{"formula": "Ca2 Cu1 Zn1", "sg": "P4/mmm", "xc": "DFT (r2SCAN)", "width of hyperbolic range [eV]": 0.00, "mean interband ε2 from 800 to 2500 nm": 7.6}
{"formula": "Cu5 Ni1 Zn2", "sg": "P4/mmm", "xc": "DFT (r2SCAN)", "width of hyperbolic range [eV]": 0.00, "mean interband ε2 from 800 to 2500 nm": 21}
{"formula": "Mg3 Nb1 Pt4", "sg": "P4/mmm", "xc": "DFT (r2SCAN)", "width of hyperbolic range [eV]": 0.00, "mean interband ε2 from 800 to 2500 nm": 42}
{"formula": "ordered Mg0.5Zn0.5Zr2", "sg": "P4/mmm", "xc": "DFT (r2SCAN)", "width of hyperbolic range [eV]": 0.00, "mean interband ε2 from 800 to 2500 nm": 38}
{"formula": "Au4 Mg2 Sr3", "sg": "C2/m", "xc": "DFT (r2SCAN)", "width of hyperbolic range [eV]": 0.00, "mean interband ε2 from 800 to 2500 nm": 33}
{"formula": "Ga2 La2 Pt1", "sg": "C2/m", "xc": "DFT (r2SCAN)", "width of hyperbolic range [eV]": 0.00, "mean interband ε2 from 800 to 2500 nm": 39}
{"formula": "Co1 In2 La6", "sg": "C2/m", "xc": "DFT (r2SCAN)", "width of hyperbolic range [eV]": 0.00, "mean interband ε2 from 800 to 2500 nm": 38}
{"formula": "Cu2AuAl", "sg": "I4/mmm", "xc": "DFT (r2SCAN)", "width of hyperbolic range [eV]": 0.00, "mean interband ε2 from 800 to 2500 nm": 26}